Computed values

According to r2SCAN, a substitutional rhenium impurity at the zirconium site (ReZr) in HfZrO4 in P21, monoclinic (ordered phase of the alloy) has a shortest Re–O separation, defect charge -5 of 2.05 Å and an off-center displacement of Re (charge state -5) of 0.95 Å.

At the HSE06 level, a substitutional rhenium impurity at the titanium site (ReTi) in rhombohedral Pb2ZrTiO6 in R3m, rhombohedral (remark: this charge state isn't settled) shows a shortest Re–O separation, defect charge +3 of 1.81 Å, an off-center displacement of Re (charge state +3) of 0.12 Å, a shortest Re–O separation, defect charge +2 of 1.78 Å, an off-center displacement of Re (charge state +2) of 0.11 Å, a shortest Re–O separation, defect charge +1 of 1.88 Å and an off-center displacement of Re (charge state +1) of 0.10 Å.

At the r2SCAN level, a substitutional rhenium impurity at the aluminum site (ReAl) in rhombohedral perovskite LaAlO3 shows a shortest Re–O separation, defect charge +1 of 1.99 Å, an off-center displacement of Re (charge state +1) of 0.00 Å, a shortest Re–O separation, defect charge 0 of 2.03 Å, an off-center displacement of Re (charge state 0) of 0.00 Å, a shortest Re–O separation, defect charge -1 of 2.05 Å and an off-center displacement of Re (charge state -1) of 0.00 Å.

At the r2SCAN level, a substitutional rhenium impurity at the aluminum site (ReAl) in YAG (Y3Al5O12) (at the 16a Wyckoff position with 6 O nearest neighbours, average distance 1.92 Å) shows a shortest Re–O separation, defect charge -2 of 2.12 Å and an off-center displacement of Re (charge state -2) of 0.35 Å.